Computed values

At the DFT (PBEsol) level, ordered Cd0.5Zn0.5S [R3m, no. 160] shows a stiffness matrix element C33 of 123.2 GPa, a stiffness matrix element C44 of 20.94 GPa, a Poisson's ratio from the Hill-averaged bulk and shear moduli of 0.342, a polycrystalline longitudinal elastic wave velocity v_l of 4.666 km s⁻¹, a transverse acoustic velocity v_T in polycrystalline form of 2.288 km s⁻¹ and a Debye temperature from elastic constants of 273.3 K.
According to r2SCAN meta-GGA, MoSiC2 [P3m1, no. 156] has a stiffness matrix element C33 of 486.5 GPa, a stiffness matrix element C44 of 65.31 GPa, a Poisson's ratio from the Hill-averaged bulk and shear moduli of 0.325, a polycrystalline longitudinal elastic wave velocity v_l of 8.095 km s⁻¹, a transverse acoustic velocity v_T in polycrystalline form of 4.120 km s⁻¹ and a Debye temperature from elastic constants of 609.4 K.
At the DFT (PBEsol) level, SiPb [P6_3/mmc, no. 194] shows a stiffness matrix element C33 of 95.16 GPa, a stiffness matrix element C44 of 34.01 GPa, a Poisson's ratio from the Hill-averaged bulk and shear moduli of 0.353, a polycrystalline longitudinal elastic wave velocity v_l of 3.192 km s⁻¹, a transverse acoustic velocity v_T in polycrystalline form of 1.523 km s⁻¹ and a Debye temperature from elastic constants of 176.1 K.
At the DFT (PBE) level, lithium hexafluorotitanate [P4_2/mnm, no. 136] shows a stiffness matrix element C33 of 92.38 GPa, a stiffness matrix element C44 of 24.45 GPa, a Poisson's ratio from the Hill-averaged bulk and shear moduli of 0.259, a polycrystalline longitudinal elastic wave velocity v_l of 5.382 km s⁻¹, a transverse acoustic velocity v_T in polycrystalline form of 3.068 km s⁻¹ and a Debye temperature from elastic constants of 453.6 K.
According to r2SCAN+D3(BJ), MoSnSi [P3_212, no. 153] has a stiffness matrix element C33 of 352.8 GPa and a stiffness matrix element C44 of 111.1 GPa.
At the PBE+D3(BJ) level, Bi2OSe2 [P4/nmm, no. 129] shows a stiffness matrix element C33 of 73.13 GPa and a stiffness matrix element C44 of 11.10 GPa.
According to DFT (PBEsol), Hf2SnSiO8 [I-4m2, no. 119] has a stiffness matrix element C33 of 446.3 GPa, a stiffness matrix element C44 of 54.55 GPa, a Poisson's ratio from the Hill-averaged bulk and shear moduli of 0.354, a polycrystalline longitudinal elastic wave velocity v_l of 6.411 km s⁻¹, a transverse acoustic velocity v_T in polycrystalline form of 3.047 km s⁻¹ and a Debye temperature from elastic constants of 447.8 K.
According to DFT-LDA, InGaO3 [R3c, no. 161] (using the BiGaO3 cell parameters) has a stiffness matrix element C33 of 188.1 GPa, a stiffness matrix element C44 of 43.81 GPa, a Poisson's ratio from the Hill-averaged bulk and shear moduli of 0.296, a polycrystalline longitudinal elastic wave velocity v_l of 5.450 km s⁻¹, a transverse acoustic velocity v_T in polycrystalline form of 2.936 km s⁻¹ and a Debye temperature from elastic constants of 430.1 K.
According to r2SCAN meta-GGA, Al4PAs2Sb [P3m1, no. 156] has a stiffness matrix element C33 of 155.3 GPa, a stiffness matrix element C44 of 33.28 GPa, a Poisson's ratio from the Hill-averaged bulk and shear moduli of 0.259, an empirical Vickers hardness estimate of 6.227 GPa, a polycrystalline longitudinal elastic wave velocity v_l of 5.952 km s⁻¹ and a transverse acoustic velocity v_T in polycrystalline form of 3.394 km s⁻¹.
According to DFT (PBE), LaMgBiSb [P4/nmm, no. 129] has a stiffness matrix element C33 of 69.54 GPa and a stiffness matrix element C44 of 26.71 GPa.
According to DFT (PBEsol), BaCdF4 [R-3m, no. 166] has a stiffness matrix element C33 of 120.8 GPa and a stiffness matrix element C44 of 30.31 GPa.
According to PBE+D3(BJ), hexagonal cadmium(II) telluride has a stiffness matrix element C33 of 69.25 GPa, a stiffness matrix element C44 of 10.46 GPa, a Poisson's ratio from the Hill-averaged bulk and shear moduli of 0.359, a polycrystalline longitudinal elastic wave velocity v_l of 3.135 km s⁻¹, a transverse acoustic velocity v_T in polycrystalline form of 1.469 km s⁻¹ and a Debye temperature from elastic constants of 151.5 K. As measured, CdTe (cubic, F-43m) has a Debye temperature of 160 K. As measured, CdTe (zincblende, F-43m) has a Poisson's ratio of 0.41, a longitudinal speed of sound of 3.35 km/s and a transverse speed of sound of 1.7 km/s (300 K).
According to DFT (PBE), hafnium mononitride [P6_3/mmc, no. 194] has a stiffness matrix element C33 of 531.5 GPa, a stiffness matrix element C44 of 108.8 GPa, a Poisson's ratio from the Hill-averaged bulk and shear moduli of 0.252, a polycrystalline longitudinal elastic wave velocity v_l of 5.798 km s⁻¹, a transverse acoustic velocity v_T in polycrystalline form of 3.337 km s⁻¹ and a Debye temperature from elastic constants of 484.2 K. Experimentally, HfN (B1, Fm-3m) has a Debye temperature of 421 K (calorimetric, computed per mole of metal atoms, not per mole of all atoms, low-temperature specific heat). Experimentally, HfN (cubic, Fm-3m) has a Poisson's ratio of 0.25.
According to rev-vdW-DF2, WNbTe4 [P-6m2, no. 187] has a stiffness matrix element C33 of 46.63 GPa, a stiffness matrix element C44 of 19.69 GPa and a Poisson's ratio from the Hill-averaged bulk and shear moduli of 0.226.
According to rVV10, ordered In0.5Al0.5P [P-4m2, no. 115] has a stiffness matrix element C33 of 101.6 GPa and a stiffness matrix element C44 of 48.88 GPa.
At the DFT (PBE) level, RuNiAl3 [I4mm] shows a stiffness matrix element C33 of 256.9 GPa, a stiffness matrix element C44 of 95.94 GPa, a Poisson's ratio from the Hill-averaged bulk and shear moduli of 0.273, a polycrystalline longitudinal elastic wave velocity v_l of 6.745 km s⁻¹, a transverse acoustic velocity v_T in polycrystalline form of 3.770 km s⁻¹ and a Debye temperature from elastic constants of 526.4 K.
According to DFT-LDA, 2H-carborundum [P6_3mc, no. 186] (wurtzite starting geometry) has a stiffness matrix element C33 of 561.1 GPa, a stiffness matrix element C44 of 154.0 GPa and an energy per atom referenced to the P63mc structure of 3.33 meV atom⁻¹.
According to r2SCAN meta-GGA, Pb2CdSe3 [P-3m1, no. 164] has a stiffness matrix element C33 of 83.31 GPa, a stiffness matrix element C44 of 28.36 GPa, a Poisson's ratio from the Hill-averaged bulk and shear moduli of 0.323, a polycrystalline longitudinal elastic wave velocity v_l of 3.363 km s⁻¹, a transverse acoustic velocity v_T in polycrystalline form of 1.721 km s⁻¹ and a Debye temperature from elastic constants of 190.9 K.
At the rVV10 level, GeCl2 [P-3m1] shows a stiffness matrix element C33 of 24.06 GPa and a stiffness matrix element C44 of 8.05 GPa.
At the r2SCAN meta-GGA level, glaserite-type K3NaSe2O8 [P-3m1] shows a stiffness matrix element C33 of 82.98 GPa, a stiffness matrix element C44 of 16.82 GPa, a Poisson's ratio from the Hill-averaged bulk and shear moduli of 0.248, a polycrystalline longitudinal elastic wave velocity v_l of 4.398 km s⁻¹, a transverse acoustic velocity v_T in polycrystalline form of 2.546 km s⁻¹ and a Debye temperature from elastic constants of 335.5 K.
According to PBE+D3(BJ), ordered AlSe0.75S0.25 [P3m1, no. 156] (using the Ga4Se3S cell parameters) has a stiffness matrix element C33 of 44.25 GPa and a stiffness matrix element C44 of 12.74 GPa.
At the r2SCAN meta-GGA level, NaLaBiI [P4/mmm, no. 123] shows a stiffness matrix element C33 of 66.30 GPa, a stiffness matrix element C44 of 12.72 GPa, a Poisson's ratio from the Hill-averaged bulk and shear moduli of 0.260, a polycrystalline longitudinal elastic wave velocity v_l of 3.283 km s⁻¹, a transverse acoustic velocity v_T in polycrystalline form of 1.869 km s⁻¹ and a Debye temperature from elastic constants of 187.5 K.
According to vdW-DF, chalcopyrite MgSnAs2 has a stiffness matrix element C33 of 56.76 GPa, a stiffness matrix element C44 of 28.22 GPa, a Poisson's ratio from the Hill-averaged bulk and shear moduli of 0.274, a polycrystalline longitudinal elastic wave velocity v_l of 4.093 km s⁻¹, a transverse acoustic velocity v_T in polycrystalline form of 2.283 km s⁻¹ and a Debye temperature from elastic constants of 242.8 K.
At the DFT (PBEsol) level, CuAu-ordered GaAs0.5P0.5 shows a stiffness matrix element C33 of 121.1 GPa, a stiffness matrix element C44 of 60.65 GPa, a Poisson's ratio from the Hill-averaged bulk and shear moduli of 0.242, an empirical Vickers hardness estimate of 7.250 GPa, a polycrystalline longitudinal elastic wave velocity v_l of 5.433 km s⁻¹ and a transverse acoustic velocity v_T in polycrystalline form of 3.171 km s⁻¹.